DFT results

LDA run on PdV(001) in P4/nmm, 17.8 Å film finished: work function = 5.01 eV